Crystal  Symmetry  System  Theory  True shear stress at a shear strain of 1.4% [GPa]  True shear stress at a shear strain of 3.5% [GPa]  True shear stress at a shear strain of 7% [GPa]  True shear stress at a shear strain of 10.5% [GPa]  True shear stress at a shear strain of 14% [GPa]  True shear stress at a shear strain of 17.5% [GPa]
cubic BaF2  No. 225  cubic fluorite, shear plane (001), shear direction [110], all other σ_ij = 0  PBEsol  0.37  0.91  1.79  2.62  3.40  4.04
hexagonal WSe2  No. 194  2H structure, (10-10)[-12-10] shear strain applied, other strain components free to relax  r2SCAN+rVV10  1.12  2.76  5.31  7.49  9.09  10.0